First-principles data

amorphous HfO2 film surface with an areal OH density of 6.7/nm², reaction [C6H13S]* + HfCl4 → Cl* + [C6H13S]HfCl3 at a full inhibitor layer of hexanethiol (bound by HexSH + OH* → C6H13S* + H2O; 4.2 per nm²), 1.19 nm² cell by r2SCAN+rVV10 (remark: not checked against measurements; one patch of a glass that a learned potential made; other bonds change too; the separated products may be too high) → reaction energy from the separated reactants to the separated products 0.44 eV
α-quartz SiO2(0001) with a silanol number of 9.7 OH/nm² (all geminal), etch step (*O)2SiF2 + CF2(g) → (*O)SiF2-CF2-*O (CF2 inserting into the Si-O back bond), 1.44 nm² cell by rev-vdW-DF2//r2SCAN+rVV10 (remark: r2SCAN+rVV10 missed its lab check on barriers; a higher saddle may lie on the way) → energy barrier from the adsorbed reactants to the transition state 1.11 eV, barrier height relative to the separated reactants 0.66 eV, reverse barrier 0.95 eV
monatomic Br adsorbate on a slab of Ru(0001) with H filling every fcc hollow, coverage 0.99 per nm² by RPBE (remark: not checked against measurements; a bond of the surface opens) → adsorption energy, defined as E(adsorbate/surface) − E(surface) − E(free adsorbate) -1.74 eV, adsorption energy with respect to 1/2 Br2(g) -0.62 eV
oxygen interstitial (O_i) in low-density amorphous InGaZnO4, density 5.53 g/cc, at a site where it rests at charge 0 as a peroxide ion, with O bonded to Zn at 2.00 Å, Ga at 2.05 Å, In at 2.38 Å, and O bonded to Zn at 1.97 Å, Zn at 2.11 Å by DD-PBE0 (remark: a learned potential made the glass; not checked against measurements, and a related check on crystals missed; one site in one model; includes a lasting rearrangement of the glass) → (0/2−) CTL below the CBM 1.54 eV, (0/2−) CTL above the VBM 2.18 eV
polar Pca2₁ Hf0.5Zr0.5O2 containing Gd on 12.5% of cation sites together with compensating O-site vacancies on 3.12% of O sites, stress-free, one quasi-random Hf14Zr14Gd4O62 cell, uniform polarization reversal with oxygen crossing the cation planes, through Pbcm by DFT (PBEsol) (remark: not checked against measurements) → ferroelectric switching energy barrier 161.6 meV per formula unit, energy offset of the reversed-polarization state from the starting state, without dopant migration 24.1 meV per formula unit, Ps = ΔP/2 along the c axis 69.9 μC/cm²
4H-SiC(0001) with bilayer-height steps and H termination away from the reaction site, reaction PH3(g) → PH2* + H* (dissociative adsorption; PH2 goes to the Si atom and H to the C atom) at an atom of a step's edge and a top atom bonded to it (bare C and bare Si), 2.62 nm² cell by HSE06-D3(BJ)//r2SCAN+rVV10 (remark: r2SCAN+rVV10 missed its lab check on barriers) → activation barrier from the adsorbed state 0.70 eV, transition state energy with respect to the isolated reactants -0.54 eV, reverse barrier 2.81 eV
Si, Ga-Sn pair (GaSi–SnSi), charge 0, spin 1/2, about C3v symmetry, nucleus: Si with 4 Si at 2.35 to 2.36 Å, 5.94 Å from the atom with the most spin, mean of 3 alike by r2SCAN on HSE06 geometries (remark: probably depends on the cell's size; the isotropic part lacks core polarization) → ²⁹Si Fermi contact term -4.08 MHz, silicon-29 dipolar hyperfine coupling constant (A∥ − A_iso)/2 -1.68 MHz
monoclinic ZrO2 (P21/c), C on O's site, in its lowest form at each charge by hybrid DFT (HSE06) (remark: its two charges lie on unlike sites or axes; not checked against measurements) → (3+/2−) CTL above the VBM 2.99 eV, linear pressure coefficient of ε(+3/-2) − E_VBM 8 meV/GPa, pressure coefficient of the energy separation from the (+3/-2) level up to the CBM -12 meV/GPa
loss of one H atom from adsorbed CH3CH2O to the W(110) surface, leaving CH3CHO* and H* by r2SCAN+rVV10//rev-vdW-DF2 (remark: the same calculation in rev-vdW-DF2 missed its lab check) → activation energy (Ea) relative to the adsorbed reactant state 0.80 eV
bare Rh(111) surface, surface Rh atom (bonded to 9 Rh, and to Cl and Hf of the adsorbate; 0.1 Å above the adsorbate-free surface's top heavy atom; one of 2 alike) beside intact adsorbed HfCl4, coverage 1.01 per nm² by r2SCAN on r2SCAN+rVV10 geometries → Bader charge on Rh in the ground state -0.02 e, Q_Bader of Rh (final state, incl. core-hole charge) -0.12 e, spread of initial-state Rh 3d5/2 binding-energy shifts over like sites (maximum minus minimum) 0.06 eV
substitutional Cl on the O site in amorphous Ga-Zn-O (Ga:Zn = 1:5), at an O site originally bonded to Zn at 1.82 Å, Zn at 2.05 Å, Zn at 2.12 Å, Zn at 2.18 Å by HSE06 (relaxed in HSE06) (remark: a learned potential made the glass; not checked against measurements; one site in one model; in a larger cell the conduction band may take its electrons) → (+/−) CTL below the CBM -0.22 eV
gas-phase ion-pair formation e⁻ + TaCl4(OMe) → TaCl3(OMe)⁺ + Cl⁻ + e⁻ by ωB97M-V//ωB97X-D3(BJ) (remark: not checked against measurements) → thermochemical onset at 0 K 6.73 eV
the reactant complex of the gas-phase ligand exchange Ti(N(CH3)2)4 + AlCl3 → Ti(N(CH3)2)3Cl + Al(N(CH3)2)Cl2, singlet by PW6B95-D3(BJ)//ωB97X-D3(BJ) (remark: not checked against measurements) → relative enthalpy at 298 K (vs. separated reactants) -192.6 kJ mol⁻¹
bare CoSi2(111), ending in a Si-Co-Si trilayer, F atom (bonded to Si of the surface; one of 3 alike) of reacted SF4 (split into FS (on Co and Si) and 3 × F (on Si)), coverage 0.91 per nm² by RPBE ΔSCF on r2SCAN+rVV10 geometries (remark: its lab check passed, but had no case like this; other products may be lower) → binding energy Eb of the fluorine 1s level with respect to the Fermi energy after calibration to one experimental line 684.81 eV
isolated neutral S–Tl atom pair, lowest electronic state found, spin-unrestricted by scalar-relativistic LDA (remark: unlike r2SCAN's) → difference between the numbers of majority- and minority-spin electrons at 0.3 Å 1
loss of one H atom from adsorbed NH2 to the Co(0001) surface, leaving NH* and H* by rev-vdW-DF2 → nitrogen-hydrogen distance in the activated complex (bond being broken) 1.35 Å, magnitude of the imaginary frequency at the transition state in the rigid-slab approximation 1022 1/cm, net QTAIM charge on the adsorbate in the transition state -0.62 e, ZPE(TS) − ZPE(reactant state) -0.20 eV
bare Mo(110), reaction Hf(NMe2)4 → C8H23HfN4* + H* (by C-H scission; Hf(NMe2)4 = tetrakis(dimethylamido)hafnium) at a full inhibitor layer of ethanol (bound by EtOH → C2H5O* + ½ H2; 5.9 per nm²), less one molecule per cell,, 1.54 nm² cell by rev-vdW-DF2//r2SCAN+rVV10 (remark: not checked against measurements; the reference layer relaxed to a lower form) → TS energy relative to separated reactants 0.78 eV, Ea from the adsorbed state 1.33 eV, transition-state energy difference between the inhibited and uninhibited surfaces (inhibited − uninhibited, each at its best site) 3.60 eV, energy change of reaction from isolated reactants to adsorbed products -0.22 eV
gaseous Fe(CO)3, name: tricarbonyliron by CCSD(T)//ωB97X-D3(BJ) (remark: not checked against measurements; spin-contaminated) → EA_vert 0.94 eV
wurtzite-structure GaN containing 4.17 at.% calcium and 2.08 at.% niobium relative to total cations, stress-free, one quasi-random Ga45Ca2NbN48 cell, uniform polarization reversal through the layered hexagonal structure by r2SCAN+rVV10 → volume per cation site (TS) 22.61 Å^3, lattice parameter ratio c/a of the transition-state structure 1.404, computed band gap (at the transition state) 1.81 eV
third transition state in the aqueous cleavage of the Si-C bond of SiF3-CH2SiH3 (a cluster model of SiC or SiCO) by F⁻, 3 further explicit waters, etchant at 1 mol/L, associative path; at this point: Si-C breaks and H transfer by B3LYP-D4/C-PCM → d(Si–C) for the bond to the leaving group 2.185 Å, abs(ν_imag) 1474 1/cm
zb-Al0.75Sc0.25N supercell whose cation sublattice is 8.33% zinc and whose anion sublattice is 8.33% oxygen, stress-free, one quasi-random Al32Sc12Zn4N44O4 cell by DFT (LDA) (remark: the same calculation in HSE06 missed its lab check) → computed band gap (counting any defect levels) 2.64 eV
the gas-phase reaction HfCpCl3 + Si(OCH3)(OSiH3)3 → Hf(OSi(OSiH3)3)Cl3 + cyclo[CH(CH3)CHCHCHCH], second reactant: a molecular model of a methoxy group; surface modeled: silica by transition-state theory with Eckart tunneling on ωB97M-V//ωB97X-D3(BJ) (remark: not checked against measurements; another of the model's groups binds in the highest saddle, which may lie too low) → log10(k∞/cm³ molecule⁻¹ s⁻¹) at 100 °C -51.7, log10(k∞/cm³ molecule⁻¹ s⁻¹) at 200 °C -44.6, log10(k∞/cm³ molecule⁻¹ s⁻¹) at 300 °C -39.8, log10(k∞/cm³ molecule⁻¹ s⁻¹) at 400 °C -36.5
gaseous Zr(vinyl)Cl3, name: trichloro(vinyl)zirconium by ωB97M-V//ωB97X-D3(BJ) → C 2p AO contribution to the ionized MO (vertical ionization) 52 %, Zr 4d AO contribution to the ionized MO (vertical ionization) 14 %, Cl 3p AO contribution to the ionized MO (vertical ionization) 13 %, H 1s AO contribution to the ionized MO (vertical ionization) 11 %, C 2s AO contribution to the ionized MO (vertical ionization) 4 %, root-mean-square (RMS) radius of the orbital from which the electron is removed in vertical ionization 1.8 Å
aqueous conversion of [Co(C2H3O2)(OH)(H2O)4] (octahedral, quartet, ligand bound by 1 carboxyl O) to [Co(C2H3O2)(OH)(H2O)2] (trigonal bipyramidal, quartet, ligand bound by 2 carboxyl O), balanced by liquid water; ligand, in any protonation state: acetate by ωB97M-V/SMD//B3LYP-D4 with no outer waters (remark: not checked against measurements) → standard-state Gibbs free energy change (25 °C) -5.3 kJ mol⁻¹
H adlayer on the Si-terminated t-WSi2(112) surface, 1.24 nm² cell by RPBE//rev-vdW-DF2 (remark: not checked against measurements) → ΔEf per adsorbate at 0.8 nm^-2 vs. H2(g), mean -0.52 eV, ΔEf per adsorbate at 2.4 nm^-2 vs. H2(g), mean -0.49 eV, ΔEf per adsorbate at 4.8 nm^-2 vs. H2(g), mean -0.40 eV, ΔEf per adsorbate at 7.2 nm^-2 vs. H2(g), mean -0.35 eV, ΔEf per adsorbate at 9.6 nm^-2 vs. H2(g), mean -0.33 eV, ΔEf per adsorbate at 12.1 nm^-2 vs. H2(g), mean -0.19 eV
MeCpH adsorbed on Ir(111), MeCpH: 1-methylcyclopentadiene by detailed balance with unit sticking on optB88-vdW//rev-vdW-DF2 (remark: the same calculation in rev-vdW-DF2 missed its lab check on binding energies) → desorption rate constant at 200 °C, log10(k/s⁻¹) -5.7, desorption rate constant at 300 °C, log10(k/s⁻¹) -1.4, desorption rate constant at 400 °C, log10(k/s⁻¹) 1.6
CH2C(CH2)NCCH2* on Al-terminated θ-CuAl2(001) by optB88-vdW//rev-vdW-DF2 (remark: the same calculation in rev-vdW-DF2 missed its lab check; the surface itself rearranges) → formation energy relative to CH4(g), NH3(g) and H2(g) 4.35 eV
disilazane adsorbed on hydroxylated α-Al2O3(0001), with 15.3 bridging OH per nm², coverage 0.73 per nm², intact by r2SCAN+rVV10 → surface distortion energy 0.05 eV, E(adsorbate in adsorbed geometry) − E(relaxed free adsorbate) 0.02 eV, adsorbate-surface interaction energy relative to the deformed fragments -0.85 eV, non-local dispersion part of the adsorption energy -0.30 eV
(110)-stacked superlattice of MgO and CaO, both in the sodium chloride structure, 3 and 1 cation planes in turn, stress-free by r2SCAN+rVV10 (remark: not checked against measurements) → energy relative to 0.75 rock-salt MgO + 0.25 rock-salt CaO 209.3 meV per formula unit
a Ge dangling bond (backed by two Ge and one Si) near the interface of SiO2 on relaxed Si0.25Ge0.75(001), 0.5 Å into the Si0.25Ge0.75 from interface 2 by HISS (remark: one site in one model; shallow levels aren't counted) → stable charge state at the VBM of Si0.25Ge0.75 0.00 e, stable defect charge state at EF = EC of Si0.25Ge0.75 -1 e
the reactant complex of the gas-phase reaction MoO2Br2 + cyclo[OSiH2OSiH2] → MoO2(OSiH2OSiH2Br)Br, singlet; second reactant: a molecular model of a siloxane ring of two Si; surface modeled: silica by PW6B95-D3(BJ)//ωB97X-D3(BJ) (remark: not checked against measurements) → relative enthalpy at 298 K (vs. separated reactants) -53.5 kJ mol⁻¹
TiP-type ZrAs, r2SCAN structure by r2SCAN + spin-orbit coupling → a-axis ρ₀λ figure of merit in the constant-mean-free-path approximation 24.6 ×10⁻¹⁶ Ω m², ρλ along the c axis at constant λ 40.4 ×10⁻¹⁶ Ω m², ρ0λ from the directionally averaged conductivity in the constant-mean-free-path approximation 28.3 ×10⁻¹⁶ Ω m²